Sc2Pd3Sn2 (space group R3m) was studied in PET-OMat-S (machine-learned potential), where its formation energy equals -0.85 eV/atom.
Within r2SCAN, Ir7Ru9 (space group P3m1) is found to have a formation energy of -0.01 eV/atom.
A P substitutional on S (P(S)) (site 5 of 6) in Zn5HgS6 (space group P3m1) (1 of 24 replaced) was studied in HSE06 (remark: doubtful: it includes the strain energy of another functional's geometry), where its substitution energy equals 2.78 eV.
Within r2SCAN, a neutral Al-on-Ti antisite in TiFe3Al2 (space group P4/mmm) (24-atom cell) is found to have a density of states within about 0.4 eV of the Fermi level of 0.825 states/eV per atom, a spin polarisation near the Fermi level of -51.60 %, a net spin moment of the cell of 8.795 μB and a largest spin moment on one atom of 1.956 μB.
Within PBEsol, HfTaGe (space group Pnma) is found to have a density of states within about 0.4 eV of the Fermi level of 0.497 states/eV per atom.
a Sc4CP2(100) slab (space group Pbam) (12.9 Å slab) was studied in r2SCAN, where its surface energy equals 1.73 J/m2.
Within HSEsol, a Pd substitutional on Ni (Pd(Ni)) in Cu3Ni (space group I4/mmm) (1 of 8 replaced) is found to have a density of states within about 0.4 eV of the Fermi level of 0.277 states/eV per atom.
Within PET-OMat-S (machine-learned potential), Sn2Cr2AgCuSe8 (space group Imm2) is found to have a formation energy of -0.40 eV/atom.
Within PBEsol, Sc8AsPBi6 (space group Immm) is found to have a volume of 24.3 Å³/atom.
A neutral Zn monovacancy (V(Zn)) (site 5 of 5) in Zn5CdSSe5 (space group Cm) (pure-element reservoirs, 36-atom supercell) was studied in r2SCAN, where its formation energy equals 3.82 eV.
A F substitutional on O (F(O)) in YLa2MgO (space group P4/mmm) (1 of 6 replaced) was studied in HSE06, where its density of states within about 0.4 eV of the Fermi level equals 0.695 states/eV per atom.
GaPdRuHf (space group I-4m2) was studied in HSEsol, where its density of states within about 0.2 eV of the Fermi level equals 0.208 states/eV per atom and its mean Fermi velocity equals 8.622 10⁵ m/s.
a RuMo2Nb3(010) slab (space group Cmmm) (20.2 Å slab) was studied in HSE06, where its density of states within about 0.2 eV of the Fermi level equals 0.491 states/eV per atom.
Within MS0, a NbLaPO(100) slab (space group P4/nmm) (12.0 Å slab) (remark: doubtful: it includes the strain energy of another functional's geometry) is found to have a surface energy of 1.38 J/m2.
A 2D slab of Sn2TeSe6 (space group C2/m) (2-layer) was studied in HSE06+D3, where its cleavage energy equals 0.22 J/m2.
The (010) surface of Ag3Cu4 (space group Cm) (4.1 Å film) was studied in PBEsol, where its surface energy equals 1.48 J/m2.
Within LDA, Cs substituting for K in KH (space group Fm-3m) (1 in 16) (remark: doubtful: it includes the strain energy of another functional's geometry) is found to have a substitution energy of 0.28 eV.
The (110) surface of B2 ScAg (space group Pm-3m) (14.4 Å film) was studied in r2SCAN, where its density of states within about 0.2 eV of the Fermi level equals 0.908 states/eV per atom.
a TaZn2N3(100) slab (space group Cmc21) (14.6 Å slab) was studied in PBEsol, where its electron affinity equals 3.59 eV.
A neutral Ni-on-Pt antisite (site 1 of 2) in FePt3Ni12 (space group I4/mmm) (32-atom cell) was studied in PBEsol, where its density of states within about 0.4 eV of the Fermi level equals 1.355 states/eV per atom, its spin polarisation near the Fermi level equals -53.09 %, its net spin moment of the cell equals 23.55 μB and its largest spin moment on one atom equals 2.919 μB.
A Ge substitutional on Bi (Ge(Bi)) in BiPdTi6 (space group Pm-3) (1 of 4 replaced) was studied in r2SCAN, where its lattice constant a equals 5.132 Å, its mean distance from the doped site to its 12 nearest neighbours equals 2.813 Å and its change in volume per atom equals -1.751 %.
A Ga substitutional on Sn (Ga(Sn)) (site 1 of 2) in Sn2InAg5Au4 (space group P3m1) (1 of 8 replaced) was studied in r2SCAN+SOC, where its density of states within about 0.4 eV of the Fermi level equals 0.296 states/eV per atom.
Within PET-OMAD-S+D3(BJ) (machine-learned potential), a 2D slab of CoAsO4 (space group C2/m) (4-layer) is found to have a cleavage energy of 0.47 J/m2.
Within r2SCAN+D3(BJ), a Bi substitutional on Te (Bi(Te)) (6-fold site) in potassium tritelluride (space group Pnma) (1 of 24 replaced) is found to have a substitution energy of 0.32 eV.